Simulation summary

Formula, Space group, System, Functional, Electronic density of states near the Fermi level (within about 0.4 eV) [states/eV per atom]
tantalum molybdenum carbide Ta3MoC2, P3m1, "boron incorporated on the carbon sublattice (next to 3 Mo and 3 Ta), 1 of 8 replaced", DFT-r2SCAN, 0.309
Sc3SiS2, C2/m, "In substituting for Sc (site 1 of 2), 1 in 15", DFT-PBEsol, 0.350
palladium germanide Pd3Ge, I4/mcm, "neutral vacancy on the palladium sublattice (12-fold site), periodic cell with 32 atoms", DFT (LDA), 0.370
Ge1 Ni5 Si1, P4/mmm, "aluminum incorporated on the germanium sublattice, 1 of 4 replaced", DFT-PBEsol, 0.614